Simulation summary

We ran DFT-HSE06 on a pair made of the oxygen vacancy and a niobium substitutional on zirconium (V_O–Nb_Zr) in monoclinic ZrO2 (charge -1, spin 1, on the O site with 4 Zr at a mean 2.21 Å, about C1 symmetry, nucleus: Zr with 6 O at 2.08 to 2.20 Å, 3.31 Å from the atom with the most spin) (remark: hardly checked against measurements for such a metal; the isotropic part is numerically unsure by about 3 MHz; the isotropic part lacks core polarization) and found that its ⁹¹Zr isotropic hyperfine coupling constant is 8.90 MHz.

When a pair made of a zirconium substitutional on hafnium and a titanium substitutional on hafnium (Zr_Hf–Ti_Hf) in HfO2 (Pca2_1) (charge -2, spin 1, about C1 symmetry, nucleus: Zr with 7 O at 2.03 to 2.35 Å, part of the defect, 3.67 Å from the atom with the most spin) is calculated with PBEsol on HSE06 geometries (remark: hardly checked against measurements for such a metal; the isotropic part is numerically unsure by about 3 MHz; the electron may be partly the host's own; the isotropic part lacks core polarization), the ⁹¹Zr isotropic hyperfine coupling constant is 3.71 MHz.

When Sr on Hf's site next to interstitial H in HfZrO4 (Pc) (polar orthorhombic phase, Hf and Zr in alternate (001) planes, charge 0, spin 1/2, about C1 symmetry, nucleus: Zr with 7 O at 2.02 to 2.31 Å, 2.1 Å from the atom with the most spin) is calculated with PBEsol on HSE06 geometries (remark: this charge is never the stable one; the isotropic part is numerically unsure by about 3 MHz; the isotropic part lacks core polarization), the ⁹¹Zr isotropic hyperfine coupling constant is 10.9 MHz.

When Al on Si's site next to a vacancy of O in ZrSiO4 (I41/amd) (charge +2, spin 1/2, about C1 symmetry, nucleus: Zr with 8 O at 2.10 to 2.28 Å, 2.24 Å from the atom with the most spin) is calculated with DD-PBE0 on HSE06 geometries (remark: the isotropic part is numerically unsure by about 3 MHz; the isotropic part lacks core polarization), the ⁹¹Zr isotropic hyperfine coupling constant is 8.99 MHz.

When a pair made of a zirconium substitutional on silicon and a sulfur substitutional on oxygen (Zr_Si–S_O) in quartz (SiO2) (P3_221) (charge +1, spin 1/2, about C1 symmetry, nucleus: Zr with 5 O at 1.90 to 2.57 Å and 1 S at 2.75 Å, part of the defect, 2.75 Å from the atom with the most spin) is calculated with PBEsol on HSE06 geometries (remark: the isotropic part is numerically unsure by about 3 MHz; the isotropic part lacks core polarization), the ⁹¹Zr isotropic hyperfine coupling constant is 12.5 MHz.